DFT results

Calculations on cubic cesium hexafluorosilicate (Cs2SiF6) (space group Fm-3m) with DFT-HSE06 yield a computed lowest direct band-gap energy E_dir of 9.394 eV. With DFT-HSE06, we obtain for rhombohedral ScInN2 (space group R-3m) (on the lattice of YScN2) a computed lowest direct band-gap energy E_dir of 2.861 eV. With DFT-HSE06, we obtain for orthorhombic Al3Ga4N4P3 (space group Imm2) a computed lowest direct band-gap energy E_dir of 0.836 eV. With DFT-HSE06, we obtain for monoclinic Pb5ZnSe6 (space group C2/m) (+3% uniaxial strain along [001]) a computed lowest direct band-gap energy E_dir of 1.181 eV. With evGW0@r²SCAN, we obtain for Hf2S3Se (space group Cm) a computed lowest direct band-gap energy E_dir of 2.577 eV. With HSE12s, we obtain for monoclinic B2SbAs (space group Cm) (+3% uniaxial strain along [100], other dimensions held) a computed lowest direct band-gap energy E_dir of 1.092 eV and a hole effective mass m_h* harmonically averaged over directions of 0.275 mₑ. Calculations on orthorhombic NaAs3O4Br2 (space group Amm2) (on the lattice of NaSb3O4Br2) with DD-RSH-CAM+SOC yield a computed lowest direct band-gap energy E_dir of 2.200 eV. With DFT-HSE06, we obtain for monoclinic Mg3Sn4GeO8 (space group Pm) (at 4.5 GPa) a computed lowest direct band-gap energy E_dir of 1.113 eV.